Calculated properties

TiRuIrSn (I-4m2), neutral iridium antisite on the ruthenium site, 32-atom cell, μ$_{i}$ = μ$_{i}$(pure element) by HSE06 (remark: doubtful: it includes the strain energy of another functional's geometry) -> formation energy -0.14 eV